According to DFT (r2SCAN), CsMoSbO6 (space group Ima2) has a Mo–O nearest-neighbor distance of 1.74 Å, a Sb–O nearest-neighbor distance of 1.95 Å and a Cs–O nearest-neighbor distance of 3.02 Å.

According to DFT (r2SCAN), CuAl (space group Cm) has an average atomic basin volume of copper from Bader analysis of 15.7 Å3 and an average atomic basin volume of aluminum from Bader analysis of 10.6 Å3.

At the r2SCAN+rVV10 level, C20H12Cd3N14S6 (space group P-1) shows an average volume per atom of 13.4 Å^3/atom.

At the r2SCAN+rVV10 level, NaZnGaBr4 (space group P21/m) shows an electron DOS effective mass of 1.0 m_e, a conduction-band effective DOS at room temperature of 2.7e+19 cm^-3, a ΔE to next CB of 0.15 eV, a mh of 1.1 m_e, a hole density-of-states effective mass of 1.8 m_e and a NV (300 K) of 5.9e+19 cm^-3.